aqueous cleavage of the Si-Si bond of Si(NH2)3-SiH3 (a cluster model of silicon-rich nitride) by HF, 3 further explicit waters, etchant at 1 mol/L, associative path; DLPNO-CCSD(T)/CBS//B3LYP-D4 plus ωB97M-V/SMD solvation (remark: this method missed its lab check; probably overstates the barrier, as another protonated group would leave first); ΔG‡ at 25 °C (maximum rise in G from the reactants or any prior on- or off-path minimum): 70.3 kJ/mol; common logarithm of the transition-state theory (TST) rate per bond per second in 1 molar etchant at 25 °C: 0.5
clean Si0.5Ge0.5(001)-(2×1) strained to Si (−2.0%), reaction SiH4(g) → SiH3* + H* (dissociative adsorption) at the two atoms of one dimer (bare Ge and bare Ge), 2.36 nm² cell; r2SCAN+rVV10 (remark: this method missed its lab check on barriers; one random arrangement of the alloy); activation barrier from the adsorbed state: 0.59 eV; transition-state energy relative to the separated reactants: 0.25 eV; reverse activation barrier E_a(rev): 1.78 eV; E_a,overall (largest energy increase from any state to a later one): 0.59 eV
Zn12Y (I4/mmm, tetragonal), r2SCAN structure; LAK; ballistic-limit conductance per cross-sectional area, current crossing the (001) plane: 0.590 ×10¹⁵ S/m²; ballistic-limit conductance per cross-sectional area, current crossing the (100) plane: 0.375 ×10¹⁵ S/m²; ballistic-limit conductance per cross-sectional area, current crossing the (110) plane: 0.397 ×10¹⁵ S/m²; ballistic-limit conductance per cross-sectional area, current crossing the (101) plane: 0.549 ×10¹⁵ S/m²; ballistic-limit conductance per cross-sectional area, current crossing the (111) plane: 0.520 ×10¹⁵ S/m²
bare (111) face of platinum, reaction MoCl5 → MoCl4* + Cl* at a full inhibitor layer of 3-hexyne (bound by hexyne → C6H9* + ½ H2; 3.0 per nm²), 1.67 nm² cell; rev-vdW-DF2//r2SCAN+rVV10 (remark: not checked against measurements; a surface atom is drawn up, over an unknown barrier; an unconfirmed saddle); transition-state energy relative to the separated reactants: 0.93 eV; change in transition-state energy on inhibition, inhibited minus uninhibited, most favourable site on each surface: 3.28 eV
oxygen vacancy near the a-Al2O3/a-SiO2 interface, 1.2 Å into the amorphous Al2O3 from interface 1, at a site bonded to 3 Al; TASK (remark: one site in one model; a metastable level in HSE06; a nearby site is lower; a lower state of another sort isn't counted; includes a wider rearrangement of the stack; a lower structure may be missing; the same calculation in HSE06 missed its lab check); +2/+1 trap level above the valence band edge of amorphous Al2O3: 4.13 eV
fragmentation of HfF into hafnium and fluorine atoms in the vapor phase; ωB97M-V//ωB97X-D3(BJ) (remark: not checked against measurements; an atom's spin-orbit lowering may be too small); 0 K bond dissociation energy: 6.87 eV
bare (110) face of tungsten, reaction MoF6 → MoF5* + F* at a full inhibitor layer of 3-hexyne (bound by hexyne → C6H9* + ½ H2; 3.4 per nm²), less one molecule per cell,, 1.48 nm² cell, gas at 10 Pa; transition-state theory on optB88-vdW//r2SCAN+rVV10 (remark: not checked against measurements; an unconfirmed saddle; with estimated vibrations); lg(r_net / s⁻¹) per site, competing pathways excluded, T = 250 °C: 4.2; lg(r_net / s⁻¹) per site, competing pathways excluded, T = 400 °C: 4.1; lg(r_net / s⁻¹) per site, competing pathways excluded, T = 550 °C: 4.1
gas-phase reaction TiCl4 + NH3 → TiCl3(NH2) + HCl; PBE0-D3(BJ) (remark: not checked against measurements; the barrier from the reactants' complex may be much higher); enthalpy of activation, ΔH‡, at T = 298 K for a single step, with separated reactants as the zero of enthalpy: 69.1 kJ/mol; entropic term ΔS‡ of the one-step barrier at 298 K and 1 bar, measured from separated reactants: -130 J/(mol K)
gas-phase dissociative electron attachment e⁻ + SiH2(NCMe) → SiH(NCMe)⁻ + H, NCMe: acetonitrile; PBE0-D3(BJ)//ωB97X-D3(BJ) (remark: not checked against measurements); thermochemical threshold E_th(0 K): 1.86 eV
ruthenium substituting for a single rhodium atom 0.5 Å beneath the silicon-terminated (011) surface of RhSi in the MnP structure, axes b < a < c; r2SCAN+rVV10 on rescaled rev-vdW-DF2 geometries (remark: the same calculation in rev-vdW-DF2 missed its lab check on pure metals); substitutional formation energy E_form (Ru supplied by solid ruthenium, Rh removed to solid rhodium): 0.89 eV; E_seg (vs. equivalent site 3.3 Å deep, negative when this site is preferred): 0.29 eV
V2B3 (Cmcm), r2SCAN structure, axes c < a < b; r²SCAN; ballistic-limit conductance per cross-sectional area, current crossing the (001) plane: 0.860 ×10¹⁵ S/m²; ballistic-limit conductance per cross-sectional area, current crossing the (100) plane: 0.750 ×10¹⁵ S/m²; ballistic-limit conductance per cross-sectional area, current crossing the (010) plane: 0.612 ×10¹⁵ S/m²; ballistic-limit conductance per cross-sectional area, current crossing the (110) plane: 0.747 ×10¹⁵ S/m²; ballistic-limit conductance per cross-sectional area, current crossing the (101) plane: 0.768 ×10¹⁵ S/m²; ballistic-limit conductance per cross-sectional area, current crossing the (011) plane: 0.855 ×10¹⁵ S/m²
C6H6 adsorbed on the Co(0001) surface; optB88-vdW//rev-vdW-DF2 (remark: the same calculation in rev-vdW-DF2 missed its lab check on binding energies); Gibbs free energy change on adsorption (harmonic) at 200 °C and 10 Pa: -0.27 eV; Gibbs free energy change on adsorption (harmonic) at 300 °C and 10 Pa: -0.03 eV; Gibbs free energy change on adsorption (harmonic) at 400 °C and 10 Pa: 0.22 eV
reaction Ti(CH3NCH2)(N(CH3)2)Cl2* → Ti(N(CH3)2)Cl2* + CH3NCH2* on Si-terminated C54-TiSi2(111); harmonic transition-state theory on optB88-vdW//rev-vdW-DF2 (remark: the same calculation in rev-vdW-DF2 missed its lab check on barriers; only an estimate, as no saddle converged); log10(k_f/s⁻¹) at 200 °C: 5.5; log10(k_f/s⁻¹) at 300 °C: 6.9; log10(k_f/s⁻¹) at 400 °C: 7.9; log10 of the reverse rate constant in s⁻¹ at 300 °C, per site at unit coverages: 2.1
amorphous organosilicate dielectric (SiCOH) averaging 0.67 methyl groups per silicon atom (simulated as Si27C18O45H54), one triplet O2 molecule, at one cell's bottleneck, centred 1.9 Å from the nearest atom of the undisturbed glass, closest contact O to H 2.31 Å; r2SCAN+rVV10 (remark: not checked against measurements; the glass is a bond-switching model; the search can miss sites where the gas takes an electron or reacts; the gas only turns or shifts at the saddle; the top is approximate, as no saddle converged); activation energy for permeation, from the gas phase to the top of the easiest path through the glass: 0.07 eV; E_a for diffusion (highest transition state on the easiest route through the glass vs. the most stable site): 0.35 eV; ΔZPE (permeation barrier): 0.03 eV
charge-compensated Y/Si co-doped polar orthorhombic HfO2 (Pca2_1) with Y on 12.5% and Si on 6.25% of cation sites and vacancies on 3.12% of O sites, stress-free, one quasi-random Hf26Y4Si2O62 cell, uniform polarization reversal with oxygen crossing the cation planes, through Pbcm; GGA-PBEsol (remark: the same calculation in r2SCAN+rVV10 missed its lab check; the polar phase is strongly distorted; real films switch at far lower fields); intrinsic switching field from the maximum slope of the energy path, forward: 18.8 MV/cm; intrinsic coercive field from max. dE/dP along the path, backward switching: 29.9 MV/cm
primitive tetragonal Rh4YB4, r2SCAN structure; GGA-PBEsol; ρ₀λ product along a (constant mean free path approximation): 12.1 ×10⁻¹⁶ Ω m²; (ρ₀λ)_c, constant mean free path: 17.8 ×10⁻¹⁶ Ω m²; ρλ product (constant mean free path, from the direction-averaged conductivity): 13.6 ×10⁻¹⁶ Ω m²
non-crystalline SiO2 with 4.1 surface OH groups per square nanometer, reaction O-H* + Hf(NMe2)4 → O-Hf(NMe2)3* + HNMe2 (Hf(NMe2)4 = tetrakis(dimethylamido)hafnium) at a full inhibitor layer of acetic acid (bound by AcOH + OH* → C2H3O2* + H2O; 3.4 per nm²), less one molecule per cell,, 1.45 nm² cell, gas at 10 Pa; transition-state theory on r2SCAN+rVV10 (remark: not checked against measurements; one patch of a glass that a learned potential made; the slab has a lower form; with estimated vibrations); E_A (Arrhenius) for volatile product desorption at 250 °C: 0.90 eV; log₁₀ of the Arrhenius prefactor for desorption of the gaseous reaction product, in s⁻¹, at 250 °C: 16.8; common logarithm of k_des in s⁻¹ for the volatile product at 250 °C: 8.2
gaseous AsH2(NEt2), name: (diethylamino)arsine; PBE0-D3(BJ)//ωB97X-D3(BJ) (remark: not checked against measurements; the ion is at best metastable); adiabatic ionization potential: 7.37 eV; EA (adiabatic): -0.50 eV; VDE of the anion: 0.98 eV
m-hafnium dioxide, Fe replacing Hf, charge +1, spin 5/2, about C1 symmetry, nucleus: O with 1 Fe at 2.21 Å and 2 Hf at 2.21 to 2.25 Å, 2.21 Å from the atom with the most spin; PBEsol on HSE06 geometries (remark: not a gapped ground state in this method); a_iso(¹⁷O): -14.7 MHz; anisotropic part b of the ¹⁷O hyperfine interaction (A∥ = a_iso + 2b): -16.2 MHz; ¹⁷O nuclear quadrupole coupling e²Qq/h: -8.84 MHz; Voronoi spin population of the atom: 0.718 electrons
Ir(111) with a quarter monolayer of O adsorbed at fcc hollows in a (2×2) pattern, N atom (bonded to 2 C and Hf; N-C 1.45 Å, N-Hf 2.09 Å) of intact adsorbed HfCp(NMe2)3, coverage 0.98 per nm²; r2SCAN on r2SCAN+rVV10 geometries; Q_Bader of N (ground state): -1.27 e
clean RuAl(110) slab, Cl atom (in Cl2Sn; bonded to Sn, and to Ru of the surface) of reacted SnCl4 (split into Cl2Sn (on Ru) and 2 × Cl (on Al and Ru)), coverage 1.00 per nm²; r2SCAN+rVV10 (remark: other products may be lower); bond length d(Cl-Sn): 2.52 Å; adsorbate–surface Cl–Ru bond length: 2.48 Å; height h above the top non-H atom of the adsorbate-free slab: 2.6 Å
excess Cu atom in non-crystalline GeS2, charge +1, mean over cells; r²SCAN (remark: a learned potential made the glass); QTAIM charge of Cu at the transition state of migration: 0.60 e; total magnetization at the diffusion saddle point: 0 Bohr magnetons; d_min(Cu–X), X = any atom, migration saddle point: 2.23 Å; transition-state strain energy of the glass matrix for migration: 0.33 eV
bare amorphous InGaZnO4, O atom (bonded to C, and to Ga of the surface) of intact adsorbed CO2, coverage 0.86 per nm²; HSE06 ΔSCF on r2SCAN+rVV10 geometries (remark: its lab check passed, but had no case like this; one small patch, and a learned potential made the glass; a bond of the surface opens); binding energy E_b of the oxygen 1s level with respect to the vacuum level of the surface without adsorbates (calibrated to one measured line): 538.12 eV; O 1s binding energy shift relative to the substrate peak: 2.08 eV
bulk HfF4 crystal (C2/c), etch reaction HfF4(s) + 2 HI(g) → HfF2I2(g) + 2 HF(g); ωB97M-V//r2SCAN+rVV10 (remark: only r2SCAN+rVV10 has a lab check's verdict); overall reaction energy, normalised to the number of atoms removed: 3.43 eV
gaseous BMe(NH3), name: ammine(methyl)boron; binary-encounter-Bethe (BEB) theory on Hartree-Fock orbitals with an ωB97M-V threshold (remark: not checked against measurements); total electron-impact ionization cross section at 50 eV: 9.16 Å²; total electron-impact ionization cross section at 70 eV: 9.31 Å²; total electron-impact ionization cross section at 100 eV: 8.79 Å²; total electron-impact ionization cross section at 200 eV: 6.71 Å²; total electron-impact ionization cross section at 500 eV: 3.84 Å²; total electron-impact ionization cross section at 1000 eV: 2.30 Å²
amorphous indium gallium oxide with an atomic In:Ga ratio of 3:1, In atom (neighbours O at 2.11, 2.14, 2.15, 2.21, 2.34 and 2.40 Å; nearest metal In at 3.24 Å; 2.05 Å from the defect) at an O vacancy (charge +2; the missing O was bonded to 2 In and 1 Ga; nearest metals In at 2.1 Å, Ga at 2.4 Å, In at 2.8 Å, In at 3.1 Å and In at 3.5 Å); HSE06 ΔSCF on r2SCAN geometries (remark: not checked against measurements; a learned potential made the glass; includes a lasting rearrangement of the glass; without the cell's charged background, about 0.2 eV higher per unit of positive charge); core-electron binding energy shift ΔCEBE of In 3d from the In mean in the defect-free film: 0.39 eV
GaN in the wurtzite structure, (0001) film at -2% biaxial strain; GGA-PBEsol (remark: the same calculation in r2SCAN+rVV10 missed its lab check); in-plane optical dielectric constant (perpendicular to c): 5.67; extraordinary component of the high-frequency dielectric tensor, E ∥ c: 6.03
reaction cyclo[CH2CH2CH2CH2CH2CH2]* → cyclo[CH2CH2CH2CH2CH2CH]* + H* on Si-terminated hexagonal MoSi2(10-11); RPBE//rev-vdW-DF2 (remark: not checked against measurements); Δ_rE for separately adsorbed species: 0.09 eV
the gas-phase dissociative ionization e⁻ + RuF2(CO)2 → RuF(CO)2 + F⁺ + 2 e⁻; CCSD(T)//ωB97X-D3(BJ) (remark: not checked against measurements; a ground state's spin is unsure); thermochemical threshold E_th(0 K): 20.63 eV
bare (110) face of molybdenum, reaction MoO2Cl2 → MoOCl2* + O* at a full inhibitor layer of butanoic acid (bound by nPrCOOH → C4H7O* + O* + ½ H2; 3.9 per nm²), 1.54 nm² cell; r2SCAN+rVV10 (remark: not checked against measurements; the inhibitors move aside, over an unknown barrier); energy change of reaction from isolated reactants to adsorbed products: -2.63 eV
dissociative electron capture by gaseous ZrOI2 to give ZrOI + I⁻; PBE0-D3(BJ)//ωB97X-D3(BJ) (remark: not checked against measurements); thermochemical threshold E_th(0 K): 0.65 eV
TiO2 in the rutile structure with Al on 1 of the Ti sites and H on 1 of the interstitial sites in 8 formula units, lowest arrangement found, (001) film at +2% biaxial strain, space group P1; HSE06 on r2SCAN+rVV10 geometries (remark: not checked against measurements); computed VBM–CBM gap: 3.74 eV